{"formula": "reaction CoCp(CO)2(g) + 6 O2(g) → Co(s) + 7 CO2(g) + 5/2 H2(g)", "xc": "RPBE//rev-vdW-DF2", "remark": "this method missed its lab check, putting depositions too far uphill", "electronic contribution to the reaction energy [eV]": -24.65, "Gibbs free energy change at 200 °C for gaseous reactants and products each at 1 bar [eV]": -26.00, "Gibbs free energy change at 300 °C for gaseous reactants and products each at 1 bar [eV]": -26.24, "Gibbs free energy change at 400 °C for gaseous reactants and products each at 1 bar [eV]": -26.48}
{"formula": "reaction 2 MoOCl4(g) + 4 SiH3Cl(g) → MoSi2(s) + MoO2Cl2(g) + 2 SiCl2(g) + 3 Cl2(g) + 6 H2(g)", "xc": "r²SCAN+rVV10//rev-vdW-DF2", "remark": "this method missed its lab check, putting depositions too far uphill", "electronic contribution to the reaction energy [eV]": 8.31, "Gibbs free energy change at 200 °C for gaseous reactants and products each at 1 bar [eV]": 4.55, "Gibbs free energy change at 300 °C for gaseous reactants and products each at 1 bar [eV]": 3.85, "Gibbs free energy change at 400 °C for gaseous reactants and products each at 1 bar [eV]": 3.14}
{"formula": "Ti(CH3)Cl3(g) + 2 SiH4(g) → TiSi2(s) + 2 H2(g) + CH4(g) + 3 HCl(g)", "xc": "optB88-vdW//rev-vdW-DF2", "remark": "this method missed its lab check, putting depositions too far uphill", "electronic contribution to the reaction energy [eV]": 1.48, "Gibbs free energy change at 200 °C for gaseous reactants and products each at 1 bar [eV]": 0.00, "Gibbs free energy change at 300 °C for gaseous reactants and products each at 1 bar [eV]": -0.30, "Gibbs free energy change at 400 °C for gaseous reactants and products each at 1 bar [eV]": -0.61}
{"formula": "reaction Cu(acac)2(g) + 15 H2O2(g) → Cu(s) + 2 CH2CO(g) + 6 CO2(g) + 20 H2O(g)", "case": "acac: acetylacetonate", "xc": "rev-vdW-DF2", "remark": "this method missed its lab check, putting depositions too far uphill", "electronic contribution to the reaction energy [eV]": -43.85, "Gibbs free energy change at 200 °C for gaseous reactants and products each at 1 bar [eV]": -52.45, "Gibbs free energy change at 300 °C for gaseous reactants and products each at 1 bar [eV]": -54.12, "Gibbs free energy change at 400 °C for gaseous reactants and products each at 1 bar [eV]": -55.75}